Calculated properties

With r2SCAN+rVV10, we obtain for a surface Ga atom (bonded to H and 3 N; 0.1 Å above the adsorbate-free surface's top heavy atom) beside reacted SiH3(NiPr2) (split into C6H16NSi (on Ga and N) and H (on Ga)) on clean GaN(10-10) surface (at a coverage of 1.01/nm²) (remark: other products may be lower) a Ga-H bond distance of 1.56 Å, a minimum Ga–N bond length of 1.94 Å and a max. Ga-N bond distance of 2.05 Å.